Within ωB97X-D3(BJ), the gas-phase ligand exchange MoOF4 + SiH(CH3)3 → MoH(O)F3 + SiF(CH3)3 is found to have a Mo-F distance (reacting bond in the first reactant) of 1.84 Å, a Mo-F Mayer bond order (reacting bond in the first reactant) of 0.90, a Hirshfeld charge on the Mo in the first reactant of 1.13 e, a Si-H distance (reacting bond in the second reactant) of 1.49 Å, a Si-H Mayer bond order (reacting bond in the second reactant) of 0.94 and a Hirshfeld charge on the Si in the second reactant of 0.36 e.
Within PBEsol, a random distribution of aluminum vacancies in OsAl in Pm-3m (6.1 per 100 lattice sites, or 12% of the Al sites) is found to have a root-mean-square displacement of the atoms from their lattice sites of 0.16 Å and a largest principal strain against the perfect crystal at equal volume (in any cell, uncertain by up to 2 points) of 0.6 %.
a β-Ga2O3 film (C2/m phase, (100) orientation, free-standing, 3 cation layers) (indexed on a 12.2 × 3.0 × 5.8 Å cell, bare) was studied in r²SCAN+rVV10 (remark: not checked against measurements), where its polar displacement of the cations relative to the anions in the film's middle (in-plane magnitude) equals 0.021 Å and its polar displacement of the cations relative to the anions in the film's middle (out-of-plane magnitude) equals 0.009 Å.
the gas-phase dissociation CaBr2 → CaBr + Br was studied in ωB97M-V//ωB97X-D3(BJ) (remark: not checked against measurements), where its bond dissociation energy at 0 K equals 4.37 eV.
an adlayer of Cp on Al/Sc-terminated Al3Sc(111) (1.16 nm² cell) was studied in rev-vdW-DF2 (remark: not checked against measurements; at best metastable in rev-vdW-DF2; a forced packing, past saturation), where its mean formation energy per adsorbate (4.3 per nm², against CH4(g) and H2(g)) equals 5.43 eV.
Within HSE06 on r²SCAN geometries, an H atom (neighbours Zn at 1.62 Å (which has 4 O), In at 2.23 Å (4 O); nearest O at 2.76 and 2.97 Å) at an O vacancy holding one H (charge 0; as H on metal; the missing O was bonded to 1 In, 1 Ga and 1 Zn; nearest metals Zn at 1.9 Å, In at 2.3 Å, Ga at 3.2 Å, In at 3.7 Å and In at 3.8 Å) in amorphous InGaZnO4 of low density (5.24 g/cm³) (remark: not checked against measurements; a learned potential made the glass; it may ionize in a larger cell; this form is never the stable one in HSE06) is found to have an isotropic ¹H hyperfine coupling of 23.3 MHz, a principal ¹H hyperfine value (smallest in size) of 22.7 MHz, a principal ¹H hyperfine value (middle in size) of 22.7 MHz and a principal ¹H hyperfine value (largest in size) of 24.4 MHz.
the reaction SiCl2(PH3)(g) + e⁻ → SiCl(PH3)⁺(g) + Cl(g) + 2e⁻ was studied in B2GP-PLYP-D3(BJ)//ωB97X-D3(BJ) (remark: not checked against measurements), where its thermochemical threshold energy at 0 K equals 10.66 eV.
Within r²SCAN-D4//ωB97X-D3(BJ), the gas-phase dissociative electron attachment e⁻ + TiCpBr3 → TiCpBr2 + Br⁻ (remark: not checked against measurements) is found to have a thermochemical threshold energy at 0 K of -0.11 eV.
Within r2SCAN, an In atom (bonded to 6 O; 3.67 Å from the defect) at interstitial H (charge -1; as H on metal; nearest metals In at 2.0 Å, In at 2.0 Å, Zn at 2.4 Å, Zn at 2.8 Å and In at 3.6 Å) in amorphous oxide with a metal composition of In:Ga:Zn = 5:1:3 (remark: not checked against measurements; a learned potential made the glass; usually not the lowest form at this charge; without the cell's charged background, about 0.2 eV higher per unit of positive charge; with the core hole its sign may differ) is found to have an initial-state In 1s binding-energy shift (relative to its element's mean in the defect-free film) of 0.21 eV and an initial-state In 1s binding-energy shift (relative to the same atom without the defect) of 0.11 eV.
Within r²SCAN molecular dynamics, the aluminum recoil atom in AlN (aluminium nitride) in P6_3mc (wurtzite structure, bonded to 4 N, 192-atom cell at 0 K, kicked about 3° off the line of one of its bonds, towards that neighbour, 3° from pointing at a bonded neighbour, 108° from the c axis, on a line that passes 0.1 Å from the N atom 1.9 Å ahead, one trajectory after a recoil of 20.6 eV) is found to have a number of vacant Al sites left of 0.00, a number of vacant N sites left of 1, a number of atoms left out of place (interstitial, shifted or on another element's site) of 2, a number of atoms that took a like atom's site of 0.00 and a final distance of the struck atom from its site of 0.0 Å.
Zr5AlSb3 in P6_3/mcm (r2SCAN structure) was studied in r2SCAN, where its ballistic conductance per area (across the (0001) plane) equals 0.254 ×10¹⁵ S/m², its ballistic conductance per area (across the (10-10) plane) equals 0.235 ×10¹⁵ S/m², its ballistic conductance per area (across the (11-20) plane) equals 0.233 ×10¹⁵ S/m² and its ballistic conductance per area (across the (10-11) plane) equals 0.253 ×10¹⁵ S/m².
Ti(N(CH3)2) adsorbed on Si/Ti-terminated Ti5Si3(0001) was studied in optB88-vdW//rev-vdW-DF2 (remark: the same calculation in rev-vdW-DF2 missed its lab check; the program warned about an electronic state), where its formation energy (against Ti(s), CH4(g), NH3(g) and H2(g)) equals 0.24 eV.
Within PBEsol + Landauer transport, W solutes at the symmetric Σ7 (21-30)[0001] tilt boundary in hcp Ru (substituting for Ru, 3.28 solute atoms per nm²) (remark: the same calculation in r2SCAN missed its lab check on pure metals' clean boundaries; may not be converged) is found to have a specific resistance added to the clean boundary's of 0.116 fΩ m², a specific resistance of 0.695 fΩ m², a mean electron reflection probability of 50.3 % and a Landauer conductance per area of 0.7239 ×10¹⁵ S/m².
Within r²SCAN-D4//PBE0-D3(BJ), the gas-phase reaction AlMe3 + NH3 → AlMe2(NH2) + CH4 (remark: not checked against measurements; the barrier from the reactants' complex may be much higher) is found to have an activation enthalpy at 298 K (one step, from separated reactants) of -3.6 kJ/mol.
the decomposition of adsorbed SiHN(C(CH3)(NCH(CH3)2))(CH(CH3)2) to adsorbed SiN(C(CH3)(NCH(CH3)2))(CH(CH3)2) and an adsorbed hydrogen atom on the Co/Si-terminated (110) surface of CoSi2 was studied in harmonic transition-state theory on optB88-vdW//rev-vdW-DF2 (remark: the same calculation in rev-vdW-DF2 missed its lab check on barriers; the saddle has no imaginary mode on a rigid slab; the surface itself rearranges), where its log10 of the forward rate constant in s⁻¹ (200 °C) equals 6.9, its log10 of the forward rate constant in s⁻¹ (300 °C) equals 8.1, its log10 of the forward rate constant in s⁻¹ (400 °C) equals 8.9 and its log10 of the backward rate constant in s⁻¹ (300 °C, per site at unit coverages) equals 4.0.
Within HISS, a Si vacancy near the interface of pseudomorphic Si0.75Ge0.25 on Si(001) (7.5 Å into the Si from interface 1, at a site bonded to 4 Si) (remark: one site in one model; the same calculation in HSE06 missed its lab check) is found to have an effective correlation energy U (charge +1) of 0.29 eV, an effective correlation energy U (charge 0) of 0.42 eV and an effective correlation energy U (charge -1) of 0.33 eV.
gaseous Ga(SMe)3 (name: tris(methanethiolato)gallium) was studied in binary-encounter-Bethe (BEB) theory on Hartree-Fock orbitals with an ωB97M-V threshold (remark: not checked against measurements), where its total electron-impact ionization cross section at 10 eV equals 0.450 Å², its total electron-impact ionization cross section at 12 eV equals 1.93 Å², its total electron-impact ionization cross section at 15 eV equals 4.70 Å², its total electron-impact ionization cross section at 20 eV equals 9.82 Å², its total electron-impact ionization cross section at 30 eV equals 16.6 Å² and its total electron-impact ionization cross section at 50 eV equals 21.8 Å².
a shorted capacitor of tetragonal (P4mm) PbTiO3 (001) between Ir-ended IrAl(001) electrodes (17 cation planes thick, ending in PbO, CsCl-type IrAl strained to fit the film, abrupt single-domain model, planes counted from the interface that the polarization points away from) was studied in r²SCAN+rVV10 (remark: not checked against measurements; the electrode is strained by up to 8.3%), where its mean cation Bader charge in cation plane 13 equals 1.43 e, its mean cation Bader charge in cation plane 14 equals 2.29 e, its mean cation Bader charge in cation plane 15 equals 1.43 e, its mean cation Bader charge in cation plane 16 equals 2.28 e and its mean cation Bader charge in cation plane 17 equals 1.12 e.
Within PBE0-D3(BJ)//ωB97X-D3(BJ), the gas-phase dissociative electron attachment e⁻ + SiHEt → SiEt⁻ + H (remark: not checked against measurements) is found to have a thermochemical threshold energy at 0 K of 2.13 eV.
The etch step (*O)Si(OH)3 + H2O(g) + NH3(g) → *OH + NH3(g) + Si(OH)4(g) (H2O breaking the last Si-O back bond, with NH3 as the proton's relay; once the site has reacted with 1 H2O) on low-quartz SiO2 (0001) surface covered with geminal silanols at 9.7 OH groups per nm² (1.44 nm² cell) was studied in rev-vdW-DF2//r²SCAN+rVV10 (remark: not checked against measurements), where its co-adsorption energy of both molecules before reaction (negative if bound) equals -1.27 eV.
Within HSE06 on r²SCAN geometries, an In atom (bonded to 6 O; 2.69 Å from the defect) at interstitial H (charge -1; as a hydroxyl; nearest metals Zn at 2.3 Å, In at 2.4 Å, In at 2.7 Å, In at 2.8 Å and In at 3.0 Å) in amorphous oxide with a metal composition of In:Ga:Zn = 3:1:2 (remark: such values missed their lab check, which had only other elements; a learned potential made the glass; metals trap two of the electrons, and in HSE06 such forms are almost never as stable as charge +1; includes a lasting rearrangement of the glass; the sign means little, as η is near 1) is found to have a quadrupole coupling C_Q of ¹¹⁵In of -162 MHz.
An O atom (bonded to 1 In and 2 Ga; 3.61 Å from the defect) at interstitial H (charge +1; as a hydroxyl; nearest metals Zn at 2.4 Å, Ga at 2.5 Å, In at 2.6 Å, In at 2.9 Å and Ga at 3.0 Å) in amorphous oxide with a metal composition of In:Ga:Zn = 3:2:1 was studied in HSE06 on r²SCAN geometries (remark: such values missed their lab check; a learned potential made the glass), where its quadrupole coupling C_Q of ¹⁷O equals 3.83 MHz.
Within PBEsol on HSE06 geometries, the (Au_Si + F_i) complex in Si (elemental silicon) (charge +1, spin 1/2, about Cs symmetry, nucleus: F with 1 Si at 1.62 Å, part of the defect, 3.19 Å from the atom with the most spin) (remark: rough, as it's sensitive to the k-mesh; in a test radical the isotropic part was over 25% off the all-electron value) is found to have an isotropic ¹⁹F hyperfine coupling a of -4.21 MHz and an axial ¹⁹F hyperfine coupling b (A∥ = a + 2b) of 2.11 MHz.
Within transition-state theory on ωB97M-V//r²SCAN+rVV10, the reaction PH2(tBu) → C4H10P* + H* (by P-H scission, with the H going to the surface's N, opening one of the surface's Si-N bonds; PH2(tBu) = (tert-butyl)phosphine) on amorphous Si3N4 with 4.3 NH2 and 4.3 NH per nm² (1.16 nm² cell, gas at 10 Pa) (remark: r2SCAN+rVV10 missed its lab check on sticking probabilities; its edge-sharing tetrahedra may be unusually reactive; one patch of a glass that a learned potential made; the product can fall back, so it assumes a further step that takes 1 s; the slab has a lower form) is found to have a log10 of the net rate per site in s⁻¹, ignoring competing reactions (150 °C) of -19.3, a log10 of the net rate per site in s⁻¹, ignoring competing reactions (250 °C) of -18.2, a log10 of the net rate per site in s⁻¹, ignoring competing reactions (350 °C) of -17.5 and a log10 of the net rate per site in s⁻¹, ignoring competing reactions (450 °C) of -16.9.